First-principles data

MgZr$_3$N$_4$ (space group P6$_3$/mmc, hexagonal)
functional: r2SCAN meta-GGA
net magnetic moment μ: 0.00 μ_B/atom

Mg2Al2Ge2O9 (space group P-3c1)
functional: r2SCAN meta-GGA
net magnetic moment μ: 0.00 μ_B/atom

GeSiTe3 (space group P-31m)
functional: r2SCAN+rVV10
net magnetic moment μ: 0.00 μ_B/atom

delafossite CuScO2 (space group R-3m)
functional: HSEsol
net magnetic moment μ: 0.00 μ_B/atom

Be$_8$Se$_9$ (space group C2, monoclinic)
functional: r2SCAN+rVV10
net magnetic moment μ: 0.00 μ_B/atom

RbAg$_2$Au$_3$ (space group P6/mmm, hexagonal)
functional: r2SCAN meta-GGA
net magnetic moment μ: 0.00 μ_B/atom

Mg$_8$Cd$_8$Zn$_{15}$SiTe$_{32}$ (space group P-4, tetragonal)
functional: HSEsol
net magnetic moment μ: 0.00 μ_B/atom

Ti$_2$VN$_3$ (space group Pnma, orthorhombic)
functional: r2SCAN meta-GGA
net magnetic moment μ: 0.00 μ_B/atom

Y$_{12}$Co$_{35}$PdB$_{24}$ (space group Cmmm, orthorhombic)
functional: r2SCAN meta-GGA
remark: the magnetic order is undecided
net magnetic moment μ: 0.00 μ_B/atom

Ge$_2$SiO$_6$ (space group Pnma, orthorhombic)
functional: r2SCAN+rVV10
net magnetic moment μ: 0.00 μ_B/atom

spinel Ni$_2$GeO$_4$
functional: r2SCAN+U+rVV10
net magnetic moment μ: 0.00 μ_B/atom

Zn$_2$Mo$_3$O$_8$ (space group R-3m, rhombohedral)
functional: r2SCAN meta-GGA
net magnetic moment μ: 0.00 μ_B/atom